Computed values

When a sheet of HfSnS4 in C2/c (2 layers) is calculated with r2SCAN+rVV10, the calculated Eg (direct) is 1.571 eV. We ran rVV10 on Sb substituting for Mo in W3MoSe4Te4 in P-6m2 (1 in 4) and found that its calculated width of the largest electronic gap close to EF is 0.243 eV and its calculated energy gap between occupied and unoccupied states is 0.000 eV. When B incorporated on the Be sublattice (site 2 of 2) in monoclinic BeP2 in C2/c (1 out of 8) is calculated with HSE06, the calculated width of the largest electronic gap close to EF is 0.964 eV and the calculated energy gap between occupied and unoccupied states is 0.000 eV. When the neutral Sn vacancy in hexagonal C2InSnTi4 in P-6m2 (32-atom cell, chemical potentials of the pure elements) is calculated with LAK (remark: doubtful: it includes the strain energy of another functional's geometry), the defect formation enthalpy ΔHf is 1.26 eV.